{"formula": "H-decorated N_Si near the interface of SiO₂ on Si(001), interface model 2", "case": "distance from interface 1 into the Si: 8.3 Å", "xc": "HISS", "remark": "one site in one model; one charge is only metastable; the passivant doesn't stay bonded at the defect; the same calculation in HSE06 missed its lab check", "energy of the +1/0 charge transition level above the valence-band maximum of silicon [eV]": -0.26}